Computed values

| compound | method | d<sub>TS</sub>(Ti-C), breaking bond [Å] | abs(ν<sub>imag</sub>) at the TS, rigid slab [1/cm] | total net Bader charge of the adsorbed species in the TS geometry [e] | zero-point energy correction to the forward activation energy [eV] |
|---|---|---|---|---|---|
| reaction Ti(cyclo[CCHCHCHCHCH])* → Ti* + cyclo[CCHCHCHCHCH]* on Si-terminated TiSi(210) (axes b < c < a) | rev-vdW-DF2 | 3.07 | 56 | -0.25 | 0.01 |